DFT results

InAlB2O6 (space group R-3); GGA-PBEsol; polycrystalline longitudinal sound velocity: 8.298 km s⁻¹; transverse acoustic velocity vT in polycrystalline form: 4.604 km s⁻¹; θD from the mean sound velocity: 729.8 K